At the PBE+D3(BJ) level, WMoS2Se2 (P-6m2, no. 187) (+1.5% biaxial strain in the (0001) plane) shows an energy relative to the unstrained cell of 6.262 meV/atom and a mean in-plane stress, positive in tension of 3.667 GPa. At the PBEsol level, Pt3Cd3Ga2 (Pmm2, no. 25) shows a lattice constant a of 4.313 Å, a lattice constant b of 5.795 Å, a lattice constant c of 5.393 Å, a density of 13.08 g/cm³ and a mean distance to the nearest neighbour of 2.729 Å. At the PET-OMat-S (machine-learned potential) level, rubidium iron molybdate (RbFeMo2O8) (P-3m1, no. 164) (+3% uniaxial strain along [1-100]) shows a volume of 18.2 Å³ per atom. According to r2SCAN, SiC3O8 (C2, no. 5) has a hole mass (harmonic mean over directions) of 1.811 m_e. According to rVV10, Ru11Mo (Pmm2) has a density of states within about 0.4 eV of the Fermi level of 0.905 states/eV per atom. At the RPBE level, rocksalt lithium chloride (Fm-3m, no. 225) (at 3 GPa) shows a hole mass (harmonic mean over directions) of 1.280 m_e. At the PBEsol level, Be2ZnCdO4 (Pm, no. 6) (-1% uniaxial strain along [100]) shows a mean electron mass of 0.31 electron masses. According to PET-OMat-S (machine-learned potential), ScAlN2 (P4/mmm, no. 123) (+1% biaxial strain in the (110) plane) has an energy relative to the unstrained cell of 2.557 meV/atom and a mean in-plane stress, positive in tension of 3.974 GPa. At the r2SCAN level, TiPtCuAl3 (Amm2, no. 38) (at 3 GPa) shows a lattice constant a of 3.878 Å, a lattice constant b of 3.684 Å, a lattice constant c of 11.92 Å, a density of 7.556 g/cm³, a mean distance to the nearest neighbour of 2.663 Å and a shortest distance from Al to its first shell of neighbours of 2.639 Å. According to rev-vdW-DF2, LaPb3 (Pm-3m, no. 221) (on the lattice of LaSn3) has a shear modulus (Hill average) of 24.52 GPa, a Young's modulus (Hill average) of 65.46 GPa, an elastic constant C11 of 85.02 GPa, an elastic constant C12 of 56.43 GPa, an elastic constant C44 of 35.20 GPa and a Poisson's ratio (Hill average) of 0.335. At the vdW-DF level, SnGe2C (P3m1, no. 156) shows a calculated band gap of 0.00 eV. According to WC, CdMg3S3Te (P3m1, no. 156) (+2% biaxial strain in the (0001) plane, other dimensions held) has a calculated smallest direct gap of 0.900 eV. At the RPBE level, Be5Hf (P6/mmm, no. 191) shows a calculated band gap of 0.00 eV. At the PET-OMAD-S (machine-learned potential) level, PbGe11 (P3m1, no. 156) shows a lowest optical phonon at the zone centre (negative if imaginary) of 23.38 cm⁻¹. According to LDA, GeHf5N8 (Pm, no. 6) has an energy of formation of -1.55 eV per atom. At the PW91 level, NiAl2 (I4/mmm, no. 139) (+2.25% shear strain between [001] and [100]) shows a density of states within about 0.2 eV of the Fermi level of 0.256 states/eV per atom, a mean Fermi velocity of 8.171 10⁵ m/s, an energy relative to the unstrained cell of 2.286 meV/atom and a shear stress of 2.453 GPa.